Sr(NH$_3$)$_2$Br$_2$ (C2/m, monoclinic) by r²SCAN+rVV10 → electrons per atom (filled shells, N 2p) 4.4, band centre from the valence band top (filled shells, N 2p) -3.94 eV, electrons per atom (filled shells, H 1s) 0.5, band centre from the valence band top (filled shells, H 1s) -5.60 eV, electrons per atom (filled shells, Br 4p) 5.7, band centre from the valence band top (filled shells, Br 4p) -0.65 eV
SrScIrO6 (P312) by r2SCAN meta-GGA → states at the Fermi level 0.52 per eV per atom